Computed values

1. Mo1 O4 Ta1 (1 1 0) surface in I4_1md, tetragonal, film 4.9 angstroms in thickness: r2SCAN+D3(BJ)-ATM calculated band gap 0.0 eV
2. Cd1 Sb2 (0001) surface in P-3m1, trigonal, film 16.4 angstroms in thickness: LDA calculated band gap 0.0 eV
3. W2MoSiC4 in P3m1: HSE06 calculated band gap 0.0 eV
4. S2 V3 in I4/mmm, tetragonal, 2D slab, 1-layer: HSE06+D3(BJ) calculated band gap 0.0 eV
5. C1 Si4 in I4_1/amd, tetragonal: HSE06 calculated band gap 0.0 eV [lab value: Si0.8C0.2 (alloy, amorphous): band gap 2.0 eV (film, plasma-deposited from SiH4 and C2H4)]
6. Hf2 N6 Sc1 Zr3 (0 1 0) surface in C2/m, monoclinic, film 9.6 angstroms in thickness: HISS calculated band gap 0.0 eV
7. Ga2 N1 Ti3 (0 0 1) surface in P4_132, cubic, film 6.8 angstroms in thickness: r2SCAN calculated band gap 0.0 eV
8. Mo3 Nb1 Ti2 (0 1 0) surface in Amm2, orthorhombic, film 6.5 angstroms in thickness: HSE06 calculated band gap 0.0 eV
9. Cu1 Ti1 Zr2, (110)-oriented slab, ~11 Å thick, outermost Cu replaced by Mn: HSE06 calculated band gap 0.0 eV
10. F1 K1 Se2 Zr1 (0 1 0) surface in P2_1/m, monoclinic, film 3.8 angstroms in thickness: HISS calculated band gap 3.2 eV
11. BaPt4Al4 in I4/m, (100) surface, 8.7 Å film: HSE06 calculated band gap 0.0 eV
12. Pd6 S1 Se1 in Amm2, orthorhombic: HSE06 calculated band gap 0.0 eV